Calculated properties

## LiHo12Mn6 (space group Im-3)
GGA-PBE results
formation energy: 0.12 eV per atom

## Sc$_4$ZnMgN$_4$F$_4$ (space group F$\bar{4}$3m)
SevenNet-0 (machine-learned potential) results
formation energy: -2.13 eV per atom

## LiLa2ZnIn2 (space group P-6m2)
WC results
remark: doubtful: it includes the strain energy of another functional's geometry
formation energy: -0.35 eV per atom

## AlGaSb$_2$ (space group P3m1)
DFT-LDA results
formation energy: -0.12 eV per atom